First-principles data

[ωB97M-V//ωB97X-D3(BJ)] gas-phase dissociation Zr(tBu)(OMe)3 → Zr(OMe)3 + tBu (remark: not checked against measurements): bond dissociation energy (BDE) at 0 K = 2.60 eV
[r²SCAN-D4//ωB97X-D3(BJ)] cleavage of the MgCl–NiPr₂ bond in gas-phase MgCl(NiPr₂) (remark: not checked against measurements): bond dissociation energy (BDE) at 0 K = 2.82 eV
[r²SCAN-D4//ωB97X-D3(BJ)] gas-phase dissociation MgCp(iPr) → Mg(iPr) + Cp (remark: not checked against measurements): bond dissociation energy (BDE) at 0 K = 3.41 eV
[B2GP-PLYP-D3(BJ)//ωB97X-D3(BJ)] gas-phase dissociation Mg(EtCp)(OH) → Mg(OH) + EtCp (remark: not checked against measurements): bond dissociation energy (BDE) at 0 K = 3.45 eV
[B2GP-PLYP-D3(BJ)//ωB97X-D3(BJ)] gas-phase dissociation Si(OMe)3(dmae) → Si(OMe)2(dmae) + OCH3, dmae: 2-dimethylaminoethoxo (remark: not checked against measurements): bond dissociation energy (BDE) at 0 K = 5.15 eV
[r²SCAN-D4//ωB97X-D3(BJ)] the gas-phase dissociation W(CO)4(thf) → W(CO)4 + THF, thf: tetrahydrofuran (remark: not checked against measurements): bond dissociation energy (BDE) at 0 K = 1.59 eV
[CCSD(T)//ωB97X-D3(BJ)] dissociation of AuCl(PF₃) into Au(PF₃) and Cl in the gas phase (remark: not checked against measurements): bond dissociation energy (BDE) at 0 K = 4.50 eV
[CCSD(T)//ωB97X-D3(BJ)] gas-phase dissociation La(iPrCp) → La + iPrCp (remark: not checked against measurements; a ground state's spin is unsure; spin-contaminated; an atom's spin-orbit lowering may be too small): bond dissociation energy (BDE) at 0 K = 4.07 eV